DFT results

## CuS2 [No. 12], lithium interstitial
r2SCAN+rVV10 results
binding energy Eb of one inserted Li atom: 1.47 eV
voltage on addition of one Li atom: 1.47 V
relaxation volume Ω_rel of an interstitial lithium atom: 24.6 Å³
net cell magnetic moment change ΔM for one added Li atom: 0.00 μ_B